Calculated properties

ωB97M-V/SMD//B3LYP-D4 run on hydrolysis of the Si–F bond in Si(SiH3)3–F (a cluster model of halogen-etched silicon) in aqueous solution, +3 explicit H2O, pure H2O, associative (remark: this method missed its lab check) finished: gas-phase electronic part of the Gibbs energy barrier at 25 °C = 83.8 kJ/mol, continuum solvation part of the Gibbs energy barrier at 25 °C = -55.3 kJ/mol, zero-point part of the Gibbs energy barrier at 25 °C = 1.3 kJ/mol, thermal enthalpy part of the Gibbs energy barrier at 25 °C = -3.5 kJ/mol, entropic (-TΔS) part of the Gibbs energy barrier at 25 °C = 51.7 kJ/mol
B2GP-PLYP-D3(BJ)//ωB97X-D3(BJ) run on gas-phase dissociative electron attachment e⁻ + Hf(MeCp)(NMe2) → Hf(MeCp) + NMe2⁻ (remark: not checked against measurements; a ground state's spin is unsure; spin-contaminated) finished: thermochemical threshold energy at 0 K = 3.51 eV